{"compound": "Pd3Se2", "space_group": "R32, No. 155", "method": "WC", "volume [Å³/atom]": 18.7}
{"compound": "Hf4C3O", "space_group": "Cmmm, No. 65", "method": "r²SCAN", "volume [Å³/atom]": 12.3}
{"compound": "Nb2RhNiCu2Al2", "space_group": "P-4m2", "method": "PET-OMat-S (machine-learned potential)", "volume [Å³/atom]": 14.3}
{"compound": "B3N2Sb", "space_group": "P-4m2", "method": "r²SCAN", "volume [Å³/atom]": 9.6}